DFT results

* monoclinic Mg4MnNi7 (space group P2/m, No. 10), two widely spaced dopants: LDA (remark: doubtful) spin polarisation near the Fermi level 2.61 %, net spin moment of the cell 6.466 μB
* monoclinic Fe4Pt3Pd2 (space group C2/m, No. 12), (100) face, film thickness 8.0 Å: PBEsol (remark: doubtful) spin polarisation near the Fermi level -66.59 %
* hexagonal dinickel germanide (space group P63/mmc, No. 194), Cr substituting for Ge (CrGe), 8.33% Cr doping: HSEsol spin polarisation near the Fermi level -4.84 %, largest spin moment on one atom 3.309 μB
* Co3Zn (space group P4/mmm), (110) surface, 5.3 Å film: LDA (remark: doubtful) spin polarisation near the Fermi level -73.84 %
* rhombohedral Hf2Mn3Fe (space group R-3m, No. 166), neutral Mn-on-Fe antisite (MnFe), calculated in a cell of 24 atoms: HSE12 spin polarisation near the Fermi level 26.09 %, net spin moment of the cell 42.02 μB, largest spin moment on one atom 3.607 μB
* orthorhombic HfCrAl4 (space group Pmma, No. 51), (001) face, film thickness 6.6 Å: HSE12 (remark: doubtful) spin polarisation near the Fermi level -8.49 %
* monoclinic Ag5Cu3 (space group C2/m, No. 12), Mn substituting for Cu (MnCu) (12-fold site), site fraction 1/9: PBEsol spin polarisation near the Fermi level -12.99 %, net spin moment of the cell 4.161 μB, largest spin moment on one atom 3.781 μB
* rhombohedral RhMn3Te8 (space group R-3m, No. 166), 2D sheet, thickness 1 layer: LDA (remark: doubtful) spin polarisation near the Fermi level -32.87 %
* orthorhombic VSnS4 (space group Pmn21, No. 31), 2D sheet, 2 layers thick: BEEF-vdW spin polarisation near the Fermi level 84.84 %, largest spin moment on one atom 1.046 μB
* orthorhombic CrIrCo2 (space group Cmcm, No. 63), Cu substituting for Co (CuCo), site fraction 1/16: PBEsol spin polarisation near the Fermi level -3.33 %
* cubic TbHg (space group Pm-3m, No. 221), (110) face, film thickness 5.2 Å: PBEsol spin polarisation near the Fermi level -73.13 %, largest spin moment on one atom 5.708 μB
* α-dicobalt silicide, (110) face, film thickness 4.4 Å: r²SCAN spin polarisation near the Fermi level -15.36 %, largest spin moment on one atom 1.543 μB
* Fe2IrAl3 (space group P4/mmm), (110) surface, 4.1 Å film: mBEEF spin polarisation near the Fermi level -37.60 %, largest spin moment on one atom 2.412 μB
* tetragonal Fe2NiAs (space group I4/mmm, No. 139), (100) face, film thickness 7.0 Å: PBEsol (remark: doubtful) spin polarisation near the Fermi level -22.03 %
* Ni3In (space group P63/mmc), (0001) surface, 6.2 Å film: PBEsol (remark: doubtful) spin polarisation near the Fermi level -54.10 %
* rhombohedral Co4ZnGa3 (space group R-3m, No. 166), (11-20) face, film thickness 6.0 Å: HSE06 (remark: doubtful) spin polarisation near the Fermi level 22.15 %